crystal; case; method; remark; result
aqueous [RuF(OH)4(H2O)]²⁻ ion; octahedral, spin multiplicity 2; ωB97M-V/SMD//B3LYP-D4 with no outer waters; -; "ruthenium–fluorine Wiberg bond order (WBO) 0.32; lowest Wiberg index between ruthenium and a hydroxo ligand 0.46; largest Ru–O(hydroxo) Wiberg bond index 0.54; Ru–OH2 Wiberg bond index 0.22"
aqueous [RuO2F(OH)2]⁻; trigonal bipyramidal, singlet; ωB97M-V/SMD//B3LYP-D4 with no outer waters; a closed shell was kept, though an open one is lower; "ruthenium–fluorine Wiberg bond order (WBO) 0.30; Ru–O(oxo) Wiberg bond order 1.46; lowest Wiberg index between ruthenium and a hydroxo ligand 0.59; largest Ru–O(hydroxo) Wiberg bond index 0.68"